Simulation summary

formula & symmetry & system & functional & remark & surface energy γ [J/m^2] \\
\hline
InAl3P2Sb2 & P3m1 & (11-20) surface, 6.3 Å film & SCAN+rVV10 & doubtful: it includes the strain energy of another functional's geometry & 0.74 \\
Sr3Ir2Ga4 & C2/m & (010) surface, 4.5 Å film & PET-OMat-S (machine-learned potential) & - & 0.68 \\
InPd2Y2(100) surface & P4/mbm, tetragonal & d_slab = 11.5 Å & PET-OMat-S (machine-learned potential) & - & 1.16 \\
RbMoPO5Cl & P4/nmm & (100) surface, 6.5 Å film & GGA-PBEsol & - & 0.16 \\